Simulation summary

CrHf$_{4}$N$_{4}$ in #87 by r2SCAN -> net magnetization 0.16 μB/atom